When In2NbS2 (P6_3/mmc, No. 194) is calculated with r2SCAN, the reflectance contrast between polarisations at 633 nm is 28 points.
We ran r2SCAN+rVV10 on Nd2BiTe4 (Imma, No. 74) and found that its reflectance contrast between polarisations at 633 nm is 24 points, its average interband ε_2 from 800 to 2500 nm is 1.6, its volume-normalized absorption cross-section of a small spherical particle in water, averaged over λ = 700–1350 nm is 17.3 μm² per μm³ and its volume-normalized absorption cross-section of a small spherical particle in water, averaged over λ = 400–700 nm is 17.3 μm² per μm³.